{"formula": "TaReSe4", "sg": "P-6m2", "case": "1.5 GPa", "xc": "PBE", "density of states within about 0.2 eV of the Fermi level [states/eV per atom]": 0.786}
{"formula": "Cu3Se2", "sg": "P-421m", "case": "+2% biaxial strain in the (001) plane", "xc": "LDA", "density of states within about 0.2 eV of the Fermi level [states/eV per atom]": 0.821}